Computed values

Zr2Ti6Mn6Fe9Be (No. 166)
functional: DFT-r2SCAN
crystal density: 6.54 g/cm^3
atomization energy per atom: 4.52 eV/atom
total DOS at the Fermi energy: 0.452 per eV per atom

thallium antimony telluride (No. 166)
functional: r2SCAN+rVV10
B0: 31 GPa

Ti2SnO4 (No. 44)
functional: r2SCAN+U+rVV10
formation energy per atom: -2.8 eV/atom

BaN2 (C2/c)
functional: DFT-r2SCAN
max. atomic moment: 0.22 μB
volume magnetization μ0M: 0.00 T
Fermi-level spin polarization magnitude: 0.00 %
ferromagnetic stabilization energy relative to the lowest competing magnetic order: -26.7 meV per magnetic atom

CaCO3·5H2O (No. 9)
functional: r2SCAN+rVV10
formation energy per atom: -1.4 eV/atom

Bi2Ga4O8(O2) (No. 62)
functional: r2SCAN+rVV10
crystal density: 7.12 g/cm^3
ΔE vs. competing phases: 46 meV per atom
atomization energy per atom: 4.59 eV/atom

Co2GaB (No. 38)
functional: DFT-r2SCAN
crystal density: 8.31 g/cm^3
ΔE vs. competing phases: 111 meV per atom
atomization energy per atom: 4.75 eV/atom
total DOS at the Fermi energy: 0.43 per eV per atom

AlSi3C3N (R3m), (10-14) surface
functional: DFT-r2SCAN
remark: may be polar
γ_surf: 3.2 J/m2